Calculated properties

TlHF2 (space group No. 194) by HSE -> theoretical smallest valence-to-conduction band gap at the same k-point 5.640 eV, hole effective mass mh* harmonically averaged over directions 2.882 mₑ, arithmetic mean of the Voigt and Reuss shear moduli 3.59 GPa, isotropic Young's modulus in the Voigt–Reuss–Hill (VRH) scheme 10.17 GPa, elastic constant C11 25.28 GPa, elastic constant C12 16.20 GPa
Ba4AgAu2Bi (space group R3m), R3m order with 25% unlike pairs by GAM (remark: doubtful: it includes the strain energy of another functional's geometry) -> E_f -0.42 eV atom⁻¹
Y6Al3O2 (space group No. 139) by r²SCAN -> E_f -1.36 eV atom⁻¹
ZrWNbC3 (space group No. 156) by mBEEF -> E_f -0.44 eV atom⁻¹